formula; space group; system; theory; remark; result
Y₂Cu₅Be₂Al₃; Pmmn, no. 59; -; r²SCAN; -; V/N 14.8 Å³/atom
MnIr₄; P2₁/c, no. 14; -; r²SCAN; -; incompressibility 298 GPa
LiAg₃Mg₄Zn₄Al₄O₁₆; P1, no. 1; -; r²SCAN; -; total magnetic moment per atom 0.00 μB/atom
Zr₅Ge₄; Pnma, no. 62; Oᵢ center; r²SCAN; -; "binding energy (BE) of one additional O atom 3.29 eV; excess volume of the cell with one added O atom over the pristine cell 6.5 Å^3; change in the cell's net magnetic moment due to a single oxygen interstitial 0.00 Bohr magnetons"
Ti₃₀WMo₆N₃₉; P-31m, no. 162; -; r²SCAN; -; incompressibility 289 GPa
CaMgC₃; P2₁/m, no. 11; -; r²SCAN+rVV10; -; incompressibility 92 GPa
Zr3Pt2CuIn2Sb; Cm; (51-2) surface; r²SCAN; may be polar; specific surface energy 1.80 J m⁻²
Sr₂₃CePoTe₇O₄₈; P1, no. 1; -; r²SCANh; -; "D_calc 5.58 g/cc; ΔE vs. competing phases 33 meV/atom"
SnO(SeO4); C2/c; -; r²SCAN+rVV10; -; ΔEf -1.11 eV atom⁻¹
Sr₂VO₄; I4/mmm, no. 139; -; r²SCAN+U; -; ΔEf -3.01 eV atom⁻¹
KPdNb3O9; Pnc2; (100) surface; r²SCAN; -; ionization energy 4.99 eV
CaMgAsI; P-3m1, no. 164; -; r²SCAN+rVV10 for the defects, against the other code's G0W0 band edges; -; "Fermi-level limit for hole doping measured upward from the one-shot GW valence band top 1.27 eV; n-type doping limit below the G0W0 CBM 0.01 eV"